Simulation summary

r2SCAN+rVV10 predicts that the reaction Hf-O + H2 → Hf-H + H-O of one molecule with one Hf-O bond in amorphous Hf2Si2O5N2 (at one 2.11 Å bond picked for a low product, with the attacked Hf bonded to 4 O and 2 N, and the leaving O to 3 Hf at angles of 91° and 122° to the bond, in the product) (remark: a learned potential made the glass; other bonds change too) has a distance from the attacked Hf to the leaving O of 3.94 Å, a distance from the attacked Hf to the molecule's attacking H of 1.96 Å, a distance from the molecule's attacking H to the transferred H of 3.09 Å and a distance from the leaving O to the transferred H of 1.00 Å.

r2SCAN+rVV10 gives the reaction Hf-O + NH3 → Hf-NH2 + H-O of one molecule with one Hf-O bond in non-crystalline HfAl<sub>2</sub>O<sub>5</sub> (at one 3.89 Å bond picked for a low transition state, with the attacked Hf bonded to 6 O, and the leaving O to 1 Al and 2 Hf at angles of 64°, 67° and 134° to the bond, in the product) (remark: a learned potential made the glass; other bonds change too; the attacked bond doesn't fully break) a distance from the attacked Hf to the leaving O of 4.03 Å, a distance from the attacked Hf to the molecule's N of 2.21 Å, a distance from the molecule's N to the transferred H of 3.45 Å and a distance from the leaving O to the transferred H of 0.99 Å.

r2SCAN+rVV10 predicts that the reaction Hf-O + CH3OH → Hf-OCH3 + H-O of one molecule with one Hf-O bond in amorphous HfSiO4 (at one 2.02 Å bond picked as typical, with the attacked Hf bonded to 6 O, and the leaving O to 3 Hf at angles of 113° and 147° to the bond, in the product) (remark: a learned potential made the glass; other bonds change too; the attacked bond doesn't fully break) has a distance from the attacked Hf to the leaving O of 2.42 Å, a distance from the attacked Hf to the molecule's O of 1.95 Å, a distance from the molecule's O to the transferred H of 2.39 Å and a distance from the leaving O to the transferred H of 0.99 Å.